interstitial O in the subsurface region of the Si-terminated MnP-type RhSi(011) surface, axes b < a < c, weakest-bound atom of a 5.1 O atoms/nm² adlayer (4 per cell), rest left on the surface, most stable site 2.15–4.3 Å below the surface / rev-vdW-DF2 (remark: a host atom moved far off its site) / Δz of O from the topmost clean-surface atoms (positive outward): -3.52 Å / minimum O–Si interatomic distance: 1.77 Å / r(O···O) to the closest other O in the layer: 5.99 Å / Bader net atomic charge Q(O): -1.48 e
atomic oxygen on Cu(100), 5.1 O/nm² adlayer (3 per cell), weakest-bound atom in its most stable position, in the presence of the other adatoms / rev-vdW-DF2 / Δz of O from the topmost clean-surface atoms (positive outward): 0.90 Å / minimum O–Cu interatomic distance: 1.90 Å / r(O···O) to the closest other O in the layer: 3.61 Å / Bader net atomic charge Q(O): -0.98 e